First-principles data

HSE06+D3(BJ) gives Sc2Ge (scandium germanide) [#164] an enthalpy of formation of -0.30 eV per atom. optPBE-vdW predicts that Cs3RbS2 [P-4m2] has a hole conductivity effective mass (directional harmonic mean) of 2.221 mₑ, a Voigt–Reuss–Hill shear modulus of 5.73 GPa, a Hill-averaged Young's modulus of 15.30 GPa, an elastic stiffness c11 of 22.70 GPa and an elastic stiffness c12 of 13.85 GPa.